Simulation summary

HISS gives a vacancy of Hf next to a vacancy of O in monoclinic HfO2 (P21/c) (on the O site with 3 Hf neighbours at a mean 2.08 Å, net spin 0 μB at charge -2 and 1 μB at charge -3, in a metastable form at charge -2) (remark: such values missed their lab check) a vertical defect-to-conduction-band transition energy, initial charge -3 of 2.27 eV.